β-phase Si3N4 (0001) surface with areal densities of 6.0 NH2/nm² and 6.0 NH/nm², band of the rock of NH2 bonded to two Si (one mode per cell) at the reacting site after the step N-MoF5* + N2H4 → N-MoF4(NHNH2)* + HF (earlier: MoF6 binds at N-H and loses F as HF; one surface proton had also moved), simulation cell of 1.5 nm²
functional: r²SCAN+rVV10
remark: such values missed their lab check in r2SCAN+rVV10; the product may have lower forms; less sure, as it couples to atoms that were held
vibrational frequency in the harmonic approximation: 747 cm⁻¹

α-cristobalite SiO2(101) with 4.9 single silanols per nm², band of the O-H stretch of weakly hydrogen-bonded OH bonded to Si (the higher in wavenumber of 2 such; 2 modes per cell) at the reacting site after the step Sn-O-H* + HfCl4 → Sn-O-HfCl3* + HCl (earlier: SnCl4 binds at O-H and loses Cl as HCl, then H2O replaces the grafted group's Cl with OH, releasing HCl (three times)), 1.6 nm² cell
functional: PBEsol
remark: such values missed their lab check in r2SCAN+rVV10; the product may have lower forms
mean harmonic wavenumber weighted by IR intensity: 3599 cm⁻¹

Si(110) covered with hydrogen except at the reacting site, band of the rock of CH3 bonded to Ga (mixed with the bend of SiH bonded to three Si; the 3rd highest in wavenumber of 3 such; one mode per cell) at the reacting site after the step Ga(CH3)3(g) → Ga(CH3)2* + CH3* (at two bonded surface atoms (bare Si and bare Si)), simulation cell of 1.3 nm²
functional: rev-vdW-DF2
remark: the product may have lower forms
vibrational frequency in the harmonic approximation: 607 cm⁻¹

zinc-blende InP (space group F-43m), Si on In's site next to a vacancy of P, charge +1, Cs symmetry, local vibrational mode: the highest of 5
functional: HSE06 at r²SCAN's lattice
harmonic mode frequency ω (64-site supercell, Brillouin zone sampled at one point): 434 cm⁻¹

hydroxylated (-111)-oriented monoclinic HfO2 surface with 2.3 × 10¹⁴ terminal and 2.3 × 10¹⁴ bridging OH per cm², band of the O-H stretch of hydrogen-bonded OH bonded to two Hf (the lower in wavenumber of 2 such; one mode per cell) at the reacting site after the step O-H* + MoOCl4 → O-MoOCl3* + HCl, simulation cell of 1.3 nm²
functional: r²SCAN+rVV10
remark: such values missed their lab check in r2SCAN+rVV10; other bonds also changed, which the equation doesn't show; the product may have lower forms
vibrational frequency in the harmonic approximation: 3398 cm⁻¹
harmonic wavenumber ν̃ of the deuterated analogue (D instead of H): 2476 cm⁻¹